Ta (space group Im-3m), interstitial O at the coherent twin boundary on (112), after sliding sideways from the ideal structure
functional: DFT-r2SCAN
Bader charge of O (on the lowest site in the fault): -1.41 e
distance from O to its nearest atom (on the lowest site in the fault): 2.006 Å
Bader charge of O (far from the fault): -1.40 e
distance from O to its nearest atom (far from the fault): 1.962 Å
relaxation volume (far from the fault): 8.0 Å³

a-In-Ga-O (cation ratio In:Ga = 1:5), O atom (bonded to 3 Ga; 2.51 Å from the defect) at an O vacancy holding two H (charge +2; as one H on metal and a hydroxyl; the missing O was bonded to 1 In and 2 Ga; nearest metals Ga at 1.8 Å, Ga at 1.9 Å, In at 2.3 Å, Ga at 3.1 Å and Ga at 3.3 Å)
functional: LAK on r²SCAN geometries
remark: such values missed their lab check; a learned potential made the glass
quadrupole coupling C_Q of ¹⁷O: 3.43 MHz

zinc-blende InP (space group F-43m, No. 216), substitutional N impurity at the P site neighboring a substitutional Be impurity at the In site, lowest-energy configuration for each charge state
functional: DFT-HSE06
lowest principal value of the elastic dipole (positive if it expands the crystal) (charge +2, Fermi level at the valence band top): 3.3 eV
middle principal value of the elastic dipole (positive if it expands the crystal) (charge +2, Fermi level at the valence band top): 6.7 eV
highest principal value of the elastic dipole (positive if it expands the crystal) (charge +2, Fermi level at the valence band top): 11.3 eV

dicobalt hexacarbonyl tert-butylacetylene adsorbed on bare GaAs(110), 0.74 intact molecules per nm²
functional: r²SCAN+rVV10
shortest nonbonded distance from adsorbate O to surface Ga: 2.95 Å
largest change in Co-C bond length on adsorption: 0.020 Å